Simulation summary

* cancrinite-type SiO2 at 1.5 bar and 285 K: PBE-D3(BJ) energy relative to quartz 10.4 kJ/mol per T